Calculations on Ti₃FeRh₂ (space group Cmmm) with r²SCAN yield a net magnetic moment of 0.19 μB/atom.

Calculations on FeRhAs (space group P2₁/m) with r²SCAN yield a net magnetic moment of 0.00 μB/atom.

With r²SCAN, we obtain for Cu2(SO4)3 (space group R-3) a net magnetic moment of 0.24 μB/atom.

Calculations on RbSrNpCl6 (space group P-31c) with r²SCAN+rVV10 yield a net magnetic moment of 0.00 μB/atom.

With r²SCAN, we obtain for CeAuO (space group P4/nmm) a net magnetic moment of 0.29 μB/atom.

With r²SCAN, we obtain for alpha-gadolinium sesquisulfide a net magnetic moment of 0.00 μB/atom.

With r²SCAN+rVV10, we obtain for Rb2BaUSe4 (space group P2/m) a net magnetic moment of 0.25 μB/atom.

Calculations on MnPd₄Zn₅ (space group P4/mmm) with r²SCAN yield a net magnetic moment of 0.00 μB/atom.